compound	space group	functional	bulk modulus B [GPa]
Nb1 O10 V3	No. 1	PET-OMAD-S (machine-learned potential)	84